Computed values

Q: What does PBE give for Mn₃Rb₂Te₄ (Ibam)?
A: The energy of formation is -0.6 eV/atom.

Task: estimate the r²SCAN+U result for TcMnNiO₄ (Imma).
Answer: net moment 0.0 μB/atom